Calculated properties

[r2SCAN] (110) orthorhombic AlCuSeS surface (Pna21): surface formation energy = 0.50 J m-2
[r2SCAN] (201) tetragonal Ir5Ni2Fe9 surface (P4/mmm): surface formation energy = 2.45 J m-2
[r2SCAN] (01-12) trigonal Al2Ti2C3O surface (P-3m1): surface formation energy = 1.23 J m-2
[r2SCAN] (110) tetragonal Sn5Mn8Ti7 surface (I4/m): surface formation energy = 1.70 J m-2
[r2SCAN] FeRhPd6 (Fm-3m), (111) surface: surface formation energy = 1.61 J m-2
[r2SCAN] (312) tetragonal AlZnAu4Sc2 surface (P4/mmm): surface formation energy = 1.24 J m-2
[r2SCAN] (211) cubic NbK4B3N6 surface (Im-3m) (remark: perhaps lowered by a distortion): surface formation energy = 0.30 J m-2
[r2SCAN] BaSr3Si2 (Pmn21), (012) surface (remark: may be polar): surface formation energy = 0.66 J m-2